Computed values

compound & case & method & remark & Bader charge of the Zr atom [e] & total Bader charge of the ligands [e] & outward displacement of the Zr atom [Å] & length of the Zr atom's shortest bond to the surface [Å] & number of the Zr atom's remaining bonds to the surface \\
\hline
β-ZrF4(100) & top Zr atom (originally bonded to 6 F) carrying 4 tfac (the surface has 4 F fewer; tfac = trifluoroacetylacetonate), 1.54 nm² cell & r2SCAN+rVV10 & a state may be metastable; crowded by its periodic images & 2.81 & -2.50 & 1.64 & 2.08 & 2 \\